Formula; System; Method; Remark; Result
NH2/NH-terminated β-Si3N4(0001) (6.0 NH2/nm², 6.0 NH/nm²); "etch step (*N)2SnF2 + HCl(g) → (*N)SnClF2 + *NH (HCl breaking the Sn-N back bond; once the site has reacted with 1 HF; Sn in place of the reacting Si atom; the site also has a dative bond to *NH2), 1.50 nm² cell"; rev-vdW-DF2//r2SCAN+rVV10; not checked against measurements; reaction energy (from the separated reactants to the product) -0.30 eV
Mo(NH)F2*-to-Mo(HF)NF* conversion on Mo/N-terminated beta-Mo2N(001); -; rev-vdW-DF2; this method puts whole depositions too far uphill; reaction energy (each species adsorbed separately) 1.79 eV
reaction Ti(CH3CH(CH3)O)2N* + H* → Ti(CH3CH(CH3)O)N* + CH3CH(CH3)OH* on N/Ti-terminated TiN(100); -; r2SCAN+rVV10//rev-vdW-DF2; this method puts whole depositions too far uphill; reaction energy (each species adsorbed separately) 1.90 eV
reaction Si(CH3)2(N(C(CH3)(NCH3))(CH3))* → Me-amd* + Si(CH3)2* on Ir(111); Me-amd: N,N'-dimethylacetamidinate; RPBE//rev-vdW-DF2; not checked against measurements; reaction energy (each species adsorbed separately) -0.74 eV
clean copper (111) surface; "reaction RuCp2 → C10H9Ru* + H* (by C-H scission; RuCp2 = bis(cyclopentadienyl)ruthenium) at a full inhibitor layer of acetic acid (bound by AcOH → C2H3O2* + ½ H2; 6.7 per nm²), less one molecule per cell,, 1.48 nm² cell"; r2SCAN+rVV10; "not checked against measurements; the inhibitors move aside, over an unknown barrier"; reaction energy (from the separated reactants to the adsorbed products) 1.40 eV
the reaction Si2* → 2 Si* on Mo(321); -; r2SCAN+rVV10//rev-vdW-DF2; "not checked against measurements; an adsorbate's atoms are at most weakly bonded to each other"; reaction energy (each species adsorbed separately) -0.13 eV
Ru(0001) with a terrace F coverage of 4.0 nm⁻²; etch step *RuOF2 + *F → RuOF3(g) (the Ru is an adatom, and takes F from the terrace), 1.01 nm² cell; r2SCAN+rVV10; "not checked against measurements; other bonds change too; the open-shell product is less sure"; "reaction energy (to the separated products) 5.04 eV; desorption energy of the gaseous product 4.94 eV; desorption energy of the gaseous product (from its lowest adsorbed form found) 4.92 eV"
4H-polytype SiC, (000-1) surface with bilayer steps, remaining dangling bonds terminated by H; "reaction NH2* → NH* + H* (decomposition of an adsorbed fragment; the group's H moves to a surface Si atom that is two bonds from its site) at two neighbouring atoms of a step's edge (Si-NH2 and bare Si), 2.62 nm² cell"; HSE06-D3(BJ)//r2SCAN+rVV10 with a CCSD(T) cluster correction; not checked against measurements; reaction energy 0.92 eV